{"formula": "cubic perovskite strontium zirconate", "xc": "MACE-MPA-0 (machine-learned potential)", "lowest zone-center optical phonon frequency (negative if imaginary) [cm-1]": -81.69}